Task: estimate the optB88-vdW//rev-vdW-DF2 result for an adlayer of SiH on Ru(10-15) (1.35 nm² cell) (remark: a forced packing, past saturation).
Answer: adsorbate formation energy averaged over the layer, 17.7 nm⁻², with chemical potentials set by SiH4(g) and H2(g) -0.79 eV

Q: What does optB88-vdW//rev-vdW-DF2 give for the NH* adlayer on ε-TaN(10-11) (N termination) (simulation cell of 1.12 nm² in the surface plane) (remark: not checked against measurements; the surface itself rearranges)?
A: The adsorbate formation energy averaged over the layer, 12.5 nm⁻², with chemical potentials set by NH3(g) and H2(g) is 0.00 eV.

Task: estimate the RPBE//rev-vdW-DF2 result for an adlayer of (CH3)3CN on Si-terminated TaSi2(10-12) (1.53 nm² cell) (remark: not checked against measurements).
Answer: average formation energy ΔE_form per adsorbed species at 0.7 adsorbates/nm², with gaseous CH4, NH3 and H2 as references 3.51 eV, average formation energy ΔE_form per adsorbed species at 1.3 adsorbates/nm², with gaseous CH4, NH3 and H2 as references 3.49 eV, average formation energy ΔE_form per adsorbed species at 2.0 adsorbates/nm², with gaseous CH4, NH3 and H2 as references 3.55 eV, average formation energy ΔE_form per adsorbed species at 2.6 adsorbates/nm², with gaseous CH4, NH3 and H2 as references 3.68 eV, average formation energy ΔE_form per adsorbed species at 3.3 adsorbates/nm², with gaseous CH4, NH3 and H2 as references 3.97 eV and average formation energy ΔE_form per adsorbed species at 3.9 adsorbates/nm², with gaseous CH4, NH3 and H2 as references 4.38 eV

Q: What does r2SCAN+rVV10//rev-vdW-DF2 give for an adlayer of Cp on Si-terminated C49-TiSi2(021) (axes a < c < b) (simulation cell of 1.9 nm² in the surface plane) (remark: not checked against measurements)?
A: The adsorbate formation energy averaged over the layer, 0.5 nm⁻², with chemical potentials set by CH4(g) and H2(g) is 5.97 eV, the adsorbate formation energy averaged over the layer, 1.1 nm⁻², with chemical potentials set by CH4(g) and H2(g) is 5.97 eV, the adsorbate formation energy averaged over the layer, 1.6 nm⁻², with chemical potentials set by CH4(g) and H2(g) is 5.99 eV, the adsorbate formation energy averaged over the layer, 2.1 nm⁻², with chemical potentials set by CH4(g) and H2(g) is 6.08 eV, the adsorbate formation energy averaged over the layer, 2.6 nm⁻², with chemical potentials set by CH4(g) and H2(g) is 6.14 eV and the adsorbate formation energy averaged over the layer, 3.2 nm⁻², with chemical potentials set by CH4(g) and H2(g) is 6.16 eV.

Q: What does r2SCAN+rVV10//rev-vdW-DF2 give for P adlayer on the Al-terminated RuAl(100) surface (simulation cell of 1.07 nm² in the surface plane) (remark: not checked against measurements)?
A: The adsorbate formation energy averaged over the layer, 16.7 nm⁻², with chemical potentials set by PH3(g) and H2(g) is -0.31 eV and the adsorbate formation energy averaged over the layer, 22.3 nm⁻², with chemical potentials set by PH3(g) and H2(g) is 0.07 eV.

Q: What does r2SCAN+rVV10//rev-vdW-DF2 give for an adlayer of dmap on Ni/Si-terminated NiSi(111) (1.54 nm² cell, dmap: 1-dimethylamino-2-propoxide) (remark: not checked against measurements; lies above a mixture of thinner and denser layers in rev-vdW-DF2)?
A: The average formation energy per adsorbate at a coverage of 3.2 nm⁻², relative to gas-phase CH4, H2O, NH3 and H2 is 3.36 eV.

Task: estimate the rev-vdW-DF2 result for the atomic Cl(ads) layer on ZrSi2(021) (Si-term., c < a < b) (simulation cell of 0.92 nm² in the surface plane) (remark: not checked against measurements; the surface itself rearranges; lies above a mixture of thinner and denser layers in rev-vdW-DF2).
Answer: average formation energy per adsorbed species at 7.6 per square nanometre, relative to Cl2 in the gas phase -2.10 eV

Task: estimate the r2SCAN+rVV10//rev-vdW-DF2 result for Si-terminated MnP-type RhSi(011) with an adlayer of SiCl (axes b < a < c) (simulation cell of 1.58 nm² in the surface plane) (remark: not checked against measurements).
Answer: average formation energy ΔE_form per adsorbed species at 12.6 adsorbates/nm², with gaseous SiH4, HCl and H2 as references -0.79 eV

Task: estimate the rev-vdW-DF2 result for a layer of CH3C adsorbed on the silicon-terminated (210) face of TiSi (indexed with b < c < a) (simulation cell of 0.97 nm² in the surface plane) (remark: not checked against measurements; the surface itself rearranges).
Answer: adsorbate formation energy averaged over the layer, 10.3 nm⁻², with chemical potentials set by CH4(g) and H2(g) 2.43 eV

Task: estimate the r2SCAN+rVV10//rev-vdW-DF2 result for a layer of NH2 adsorbed on the molybdenum/silicon-terminated (110) face of tetragonal-phase MoSi2 (simulation cell of 1.25 nm² in the surface plane) (remark: not checked against measurements; the surface itself rearranges; at best metastable in rev-vdW-DF2).
Answer: adsorbate formation energy averaged over the layer, 15.2 nm⁻², with chemical potentials set by NH3(g) and H2(g) 0.06 eV

Q: What does RPBE//rev-vdW-DF2 give for an adlayer of WCp on W(110) (simulation cell of 1.14 nm² in the surface plane) (remark: not checked against measurements; lies above a mixture of thinner and denser layers in rev-vdW-DF2)?
A: The average formation energy per adsorbed species at 1.8 per square nanometre, referred to solid tungsten and the gases CH4 and H2 is 6.00 eV, the average formation energy per adsorbed species at 2.6 per square nanometre, referred to solid tungsten and the gases CH4 and H2 is 5.90 eV and the average formation energy per adsorbed species at 4.4 per square nanometre, referred to solid tungsten and the gases CH4 and H2 is 6.84 eV.

Task: estimate the rev-vdW-DF2 result for SiH-covered Ir(211) (simulation cell of 1.09 nm² in the surface plane).
Answer: adsorbate formation energy averaged over the layer, 0.9 nm⁻², with chemical potentials set by SiH4(g) and H2(g) -2.87 eV, adsorbate formation energy averaged over the layer, 3.7 nm⁻², with chemical potentials set by SiH4(g) and H2(g) -2.69 eV, adsorbate formation energy averaged over the layer, 5.5 nm⁻², with chemical potentials set by SiH4(g) and H2(g) -2.42 eV, adsorbate formation energy averaged over the layer, 7.3 nm⁻², with chemical potentials set by SiH4(g) and H2(g) -2.24 eV, adsorbate formation energy averaged over the layer, 9.1 nm⁻², with chemical potentials set by SiH4(g) and H2(g) -2.07 eV and adsorbate formation energy averaged over the layer, 11.0 nm⁻², with chemical potentials set by SiH4(g) and H2(g) -1.89 eV

Task: estimate the RPBE//rev-vdW-DF2 result for SiH3-covered Rh(211) (simulation cell of 1.07 nm² in the surface plane) (remark: at best metastable in rev-vdW-DF2).
Answer: adsorbate formation energy averaged over the layer, 0.9 nm⁻², with chemical potentials set by SiH4(g) and H2(g) -1.90 eV

Q: What does r2SCAN+rVV10//rev-vdW-DF2 give for an adlayer of CN on Co(0001) (0.85 nm² cell) (remark: not checked against measurements; the surface itself rearranges; its magnetic state may differ from rev-vdW-DF2's)?
A: The average formation energy ΔE_form per adsorbed species at 5.9 adsorbates/nm², with gaseous CH4, NH3 and H2 as references is 2.29 eV and the average formation energy ΔE_form per adsorbed species at 7.1 adsorbates/nm², with gaseous CH4, NH3 and H2 as references is 2.45 eV.

Task: estimate the optB88-vdW//rev-vdW-DF2 result for an adlayer of CN on Si-terminated IrSi(011) (axes b < a < c) (simulation cell of 1.57 nm² in the surface plane) (remark: not checked against measurements; the surface itself rearranges).
Answer: average formation energy ΔE_form per adsorbed species at 7.6 adsorbates/nm², with gaseous CH4, NH3 and H2 as references 2.37 eV, average formation energy ΔE_form per adsorbed species at 8.3 adsorbates/nm², with gaseous CH4, NH3 and H2 as references 2.45 eV and average formation energy ΔE_form per adsorbed species at 11.4 adsorbates/nm², with gaseous CH4, NH3 and H2 as references 2.85 eV

Task: estimate the RPBE//rev-vdW-DF2 result for atomic Si adlayer on Cu(111) (simulation cell of 0.9 nm² in the surface plane) (remark: lies above a mixture of thinner and denser layers in rev-vdW-DF2).
Answer: adsorbate formation energy averaged over the layer, 4.4 nm⁻², with chemical potentials set by SiH4(g) and H2(g) 0.10 eV, adsorbate formation energy averaged over the layer, 6.7 nm⁻², with chemical potentials set by SiH4(g) and H2(g) 0.08 eV, adsorbate formation energy averaged over the layer, 8.9 nm⁻², with chemical potentials set by SiH4(g) and H2(g) 0.01 eV and adsorbate formation energy averaged over the layer, 11.1 nm⁻², with chemical potentials set by SiH4(g) and H2(g) -0.06 eV

Task: estimate the optB88-vdW//rev-vdW-DF2 result for an adlayer of atomic P on Ni-terminated δ-Ni2Si(100) (axes b < a < c) (simulation cell of 1.05 nm² in the surface plane) (remark: not checked against measurements; at best metastable in rev-vdW-DF2).
Answer: adsorbate formation energy averaged over the layer, 17.2 nm⁻², with chemical potentials set by PH3(g) and H2(g) -0.35 eV

Q: What does optB88-vdW//rev-vdW-DF2 give for CN adlayer on Si-terminated CoSi2(111) (simulation cell of 1.12 nm² in the surface plane) (remark: not checked against measurements; the surface itself rearranges; at best metastable in rev-vdW-DF2)?
A: The average formation energy ΔE_form per adsorbed species at 11.7 adsorbates/nm², with gaseous CH4, NH3 and H2 as references is 2.84 eV and the average formation energy ΔE_form per adsorbed species at 13.5 adsorbates/nm², with gaseous CH4, NH3 and H2 as references is 3.15 eV.

Q: What does RPBE//rev-vdW-DF2 give for a Cp overlayer on the (111) face of molybdenum (simulation cell of 1.2 nm² in the surface plane) (remark: not checked against measurements)?
A: The adsorbate formation energy averaged over the layer, 0.8 nm⁻², with chemical potentials set by CH4(g) and H2(g) is 5.16 eV, the adsorbate formation energy averaged over the layer, 1.7 nm⁻², with chemical potentials set by CH4(g) and H2(g) is 5.51 eV, the adsorbate formation energy averaged over the layer, 2.5 nm⁻², with chemical potentials set by CH4(g) and H2(g) is 5.69 eV, the adsorbate formation energy averaged over the layer, 3.3 nm⁻², with chemical potentials set by CH4(g) and H2(g) is 5.91 eV and the adsorbate formation energy averaged over the layer, 4.2 nm⁻², with chemical potentials set by CH4(g) and H2(g) is 6.38 eV.

Q: What does optB88-vdW//rev-vdW-DF2 give for an adlayer of CH3O on Ru/Si-terminated CsCl-type RuSi(110) (0.97 nm² cell) (remark: not checked against measurements; the surface itself rearranges)?
A: The average formation energy ΔE_form per adsorbed species at 9.3 adsorbates/nm², with gaseous CH4, H2O and H2 as references is 0.56 eV.

Task: estimate the optB88-vdW//rev-vdW-DF2 result for an adlayer of CHC on Co/Si-terminated CoSi(100) (1.17 nm² cell) (remark: not checked against measurements).
Answer: adsorbate formation energy averaged over the layer, 0.9 nm⁻², with chemical potentials set by CH4(g) and H2(g) 3.22 eV, adsorbate formation energy averaged over the layer, 1.7 nm⁻², with chemical potentials set by CH4(g) and H2(g) 3.34 eV, adsorbate formation energy averaged over the layer, 2.6 nm⁻², with chemical potentials set by CH4(g) and H2(g) 3.28 eV, adsorbate formation energy averaged over the layer, 4.3 nm⁻², with chemical potentials set by CH4(g) and H2(g) 3.21 eV and adsorbate formation energy averaged over the layer, 5.1 nm⁻², with chemical potentials set by CH4(g) and H2(g) 3.20 eV

Q: What does rev-vdW-DF2 give for CH3O adlayer on Si-terminated NiSi2(111) (simulation cell of 1.15 nm² in the surface plane) (remark: not checked against measurements)?
A: The average formation energy ΔE_form per adsorbed species at 0.9 adsorbates/nm², with gaseous CH4, H2O and H2 as references is -0.14 eV, the average formation energy ΔE_form per adsorbed species at 2.6 adsorbates/nm², with gaseous CH4, H2O and H2 as references is -0.13 eV, the average formation energy ΔE_form per adsorbed species at 4.3 adsorbates/nm², with gaseous CH4, H2O and H2 as references is -0.08 eV, the average formation energy ΔE_form per adsorbed species at 6.1 adsorbates/nm², with gaseous CH4, H2O and H2 as references is -0.03 eV, the average formation energy ΔE_form per adsorbed species at 6.9 adsorbates/nm², with gaseous CH4, H2O and H2 as references is 0.01 eV and the average formation energy ΔE_form per adsorbed species at 7.8 adsorbates/nm², with gaseous CH4, H2O and H2 as references is 0.04 eV.

Task: estimate the optB88-vdW//rev-vdW-DF2 result for an adlayer of Me-amd on Al-terminated θ-CuAl2(001) (1.46 nm² cell, Me-amd: N,N'-dimethylacetamidinate) (remark: not checked against measurements).
Answer: average formation energy ΔE_form per adsorbed species at 0.7 adsorbates/nm², with gaseous CH4, NH3 and H2 as references 2.18 eV, average formation energy ΔE_form per adsorbed species at 1.4 adsorbates/nm², with gaseous CH4, NH3 and H2 as references 2.15 eV, average formation energy ΔE_form per adsorbed species at 2.1 adsorbates/nm², with gaseous CH4, NH3 and H2 as references 2.18 eV, average formation energy ΔE_form per adsorbed species at 2.7 adsorbates/nm², with gaseous CH4, NH3 and H2 as references 2.28 eV and average formation energy ΔE_form per adsorbed species at 3.4 adsorbates/nm², with gaseous CH4, NH3 and H2 as references 2.50 eV

Task: estimate the r2SCAN+rVV10//rev-vdW-DF2 result for HCOO-covered Ni(111) (simulation cell of 0.85 nm² in the surface plane) (remark: not checked against measurements).
Answer: average formation energy ΔE_form per adsorbed species at 1.2 adsorbates/nm², with gaseous H2O, CH4 and H2 as references 1.02 eV, average formation energy ΔE_form per adsorbed species at 2.4 adsorbates/nm², with gaseous H2O, CH4 and H2 as references 1.00 eV, average formation energy ΔE_form per adsorbed species at 3.5 adsorbates/nm², with gaseous H2O, CH4 and H2 as references 1.00 eV, average formation energy ΔE_form per adsorbed species at 4.7 adsorbates/nm², with gaseous H2O, CH4 and H2 as references 0.99 eV, average formation energy ΔE_form per adsorbed species at 5.9 adsorbates/nm², with gaseous H2O, CH4 and H2 as references 1.03 eV and average formation energy ΔE_form per adsorbed species at 7.1 adsorbates/nm², with gaseous H2O, CH4 and H2 as references 1.07 eV

Task: estimate the rev-vdW-DF2 result for H adlayer on the Si-terminated Mo3Si(110) surface (simulation cell of 1.35 nm² in the surface plane) (remark: not checked against measurements).
Answer: average formation energy per adsorbed species at 0.7 per square nanometre, relative to H2 in the gas phase -0.10 eV, average formation energy per adsorbed species at 14.8 per square nanometre, relative to H2 in the gas phase -0.14 eV and average formation energy per adsorbed species at 17.7 per square nanometre, relative to H2 in the gas phase -0.14 eV

Task: estimate the RPBE//rev-vdW-DF2 result for N(CH3)2 adlayer on Si-terminated NbSi2(10-12) (simulation cell of 1.53 nm² in the surface plane) (remark: not checked against measurements).
Answer: average formation energy ΔE_form per adsorbed species at 0.7 adsorbates/nm², with gaseous CH4, NH3 and H2 as references 1.75 eV, average formation energy ΔE_form per adsorbed species at 2.0 adsorbates/nm², with gaseous CH4, NH3 and H2 as references 1.81 eV, average formation energy ΔE_form per adsorbed species at 3.3 adsorbates/nm², with gaseous CH4, NH3 and H2 as references 2.08 eV and average formation energy ΔE_form per adsorbed species at 3.9 adsorbates/nm², with gaseous CH4, NH3 and H2 as references 2.18 eV

Task: estimate the rev-vdW-DF2 result for adsorbed layer of H atoms on Hf/N-terminated HfN(100) (simulation cell of 1.03 nm² in the surface plane) (remark: not checked against measurements; lies above a mixture of thinner and denser layers in rev-vdW-DF2; the program warned about an electronic state).
Answer: average formation energy per adsorbed species at 7.8 per square nanometre, relative to H2 in the gas phase -0.20 eV